Crystal	Method	Remark	Result
Pnma CaTiO3(100) on R-3c LaAlO3(10-14)	r2SCAN+rVV10	-	work of separation 3.30 J/m²; shortest distance across 1.91 Å; interface dipole -0.215 eV
Ti3O (0001) (P-31c)/GaSb (111)A (F-43m)	r2SCAN+rVV10	this method failed a lab check: work of separation	work of separation 2.80 J/m²